At the PBE level, HfCrGe [Pnma] shows a formation energy of -0.43 eV/atom.
According to PBE, cubic LaNi3O4 [Pm-3n] has a formation energy of -1.50 eV/atom.
According to r²SCAN+D4, orthorhombic PH2F3 [Cmc2_1] has a formation energy of -1.71 eV/atom.
According to r2SCAN, Ca2Zn3Ge [P6/mmm] has a formation energy of -0.42 eV/atom.
At the r2SCAN level, Gd3PdAg2Al3 [P-62m] shows a formation energy of -0.57 eV/atom.
At the HSEsol level, tetragonal Cs2MoCl4 [P4/mmm] shows a formation energy of -1.65 eV/atom.
At the HSE06 level, orthorhombic Ba2CdAs2 [Cmc2_1] shows a formation energy of -1.09 eV/atom.
According to r²SCAN+rVV10, tetragonal Ba2CuWO6 [I4/mmm] has a formation energy of -2.57 eV/atom.